{"compound": "aqueous conversion of [Fe(C4H5NO4)(H2O)3]⁺ (octahedral, sextet, ligand bound by 1 amine N and 2 carboxyl O) to [Fe(C4H6NO4)(OH)(H2O)2]⁺ (octahedral, sextet, ligand bound by 1 amine N and 2 carboxyl O, protonated at carboxyl O)", "system": "balanced by liquid water; ligand, in any protonation state: iminodiacetate", "method": "ωB97M-V/SMD//B3LYP-D4 with no outer waters", "remark": "not checked against measurements", "standard Gibbs free energy change at 25 °C [kJ/mol]": 18.5}
{"compound": "aqueous conversion of [Ni(C2O4)2(H2O)2]²⁻ (octahedral, triplet, ligand bound by 4 carboxyl O) to [Ni(C2O4)2]²⁻ (square planar, singlet, ligand bound by 4 carboxyl O)", "system": "balanced by liquid water; ligand, in any protonation state: oxalate", "method": "LC-ωPBE-D3(BJ)/SMD//B3LYP-D4 with no outer waters", "remark": "not checked against measurements", "standard Gibbs free energy change at 25 °C [kJ/mol]": 39.3}
{"compound": "the aqueous conversion of [Al(C2H3O2)3(H2O)3] (octahedral, singlet, ligand bound by 3 carboxyl O) to [Al(C2H3O2)3(H2O)2] (octahedral, singlet, ligand bound by 4 carboxyl O)", "system": "balanced by liquid water; ligand, in any protonation state: acetate", "method": "PBE0-D3(BJ)/SMD//B3LYP-D4 with no outer waters", "remark": "not checked against measurements", "standard Gibbs free energy change at 25 °C [kJ/mol]": 6.9}
{"compound": "aqueous conversion of [Ta(C3H6NO3)(OH)4] (octahedral, singlet, ligand bound by 1 alcohol O and 1 carboxyl O, protonated at amine N) to [Ta(C3H5NO3)(OH)3(H2O)] (pentagonal bipyramidal, singlet, ligand bound by 1 alcohol O, 1 amine N and 1 carboxyl O)", "system": "balanced by liquid water; ligand, in any protonation state: L-serinate", "method": "PBE0-D3(BJ)/SMD//B3LYP-D4 with no outer waters", "remark": "not checked against measurements", "standard Gibbs free energy change at 25 °C [kJ/mol]": 16.9}
{"compound": "the aqueous conversion of [Fe(C3H7NO2)(OH)(H2O)4]²⁺ (octahedral, sextet, ligand bound by 1 carboxyl O, protonated at amine N) to [Fe(C3H7NO2)(OH)(H2O)3]²⁺ (trigonal bipyramidal, sextet, ligand bound by 1 carboxyl O, protonated at amine N)", "system": "balanced by liquid water; ligand, in any protonation state: β-alaninate", "method": "PBE0-D3(BJ)/SMD//B3LYP-D4 with no outer waters", "remark": "not checked against measurements", "standard Gibbs free energy change at 25 °C [kJ/mol]": 8.3}
{"compound": "aqueous conversion of [Fe(NH3)3(H2O)3]²⁺ (octahedral, quintet) to [Fe(NH3)3(H2O)3]²⁺ (octahedral, singlet)", "method": "r2SCAN-D4/SMD//B3LYP-D4 with no outer waters", "remark": "not checked against measurements", "standard Gibbs free energy change at 25 °C [kJ/mol]": 84.7}
{"compound": "aqueous conversion of [Ga(C2H7NO)(C2H8NO)(OH)(H2O)2]³⁺ (octahedral, singlet, ligand bound by 2 alcohol OH and 1 amine N, protonated at amine N and coordinated alcohol O ×2) to [Ga(C2H8NO)2(OH)2(H2O)2]³⁺ (octahedral, singlet, ligand bound by 2 alcohol OH, protonated at amine N ×2 and coordinated alcohol O ×2)", "system": "balanced by liquid water; ligand, in any protonation state: ethanolamine", "method": "PBE0-D3(BJ)/SMD//B3LYP-D4 with no outer waters", "remark": "not checked against measurements", "standard Gibbs free energy change at 25 °C [kJ/mol]": 24.8}
{"compound": "aqueous conversion of [Cu(HPO4)(H2O)4] (square pyramidal, doublet, ligand bound by 1 phosphoryl O, protonated at phosphoryl O) to [Cu(HPO4)(H2O)4] (octahedral, doublet, ligand bound by 2 phosphoryl O, protonated at phosphoryl O)", "system": "ligand, in any protonation state: phosphate", "method": "r2SCAN-D4/SMD//B3LYP-D4 with no outer waters", "remark": "not checked against measurements", "standard Gibbs free energy change at 25 °C [kJ/mol]": 1.6}